Calculated properties

1. rhombohedral Mg₂Pt₃Si (R-3m), neutral vacant Pt site, Pt-rich chemical potentials: r²SCAN energy of formation 2.0 eV
2. monoclinic V₃₂N₃ (P2/m), (10-3) face: r²SCAN surface energy γ 2.8 J/m^2
3. FeTi4S8 (C2/m): r²SCAN largest atomic magnetic moment 3.16 Bohr magnetons, saturation magnetization 0.12 T, abs(P(E_F)) 54 %, energy change from FM to the most stable non-FM ordering 5.6 meV per magnetic atom
4. CdAlSbS (Cc): r2SCAN+rVV10, without spin-orbit coupling, averaged at 300 K, over all directions avg. m_h* 0.76 m₀
5. C40 NbSi₂ (P6₂22), (11-22) face: r²SCAN vacuum work function 4.5 eV; vs experiment: NbSi2 (P6222): work function 4.19 eV (298 K)
6. orthorhombic Tb₂Te₃ (Fddd): G0W0 from r2SCAN (remark: 4f levels left out) calculated E_g^G₀W₀ 1.60 eV
7. SrIrAl4Ge2 (P4/mmm), no spin: r²SCAN volume 19 A^3/atom
8. InAl2N3 (Cmc21), neutral Al vacancy, Al-rich: r²SCAN energy of formation 9.7 eV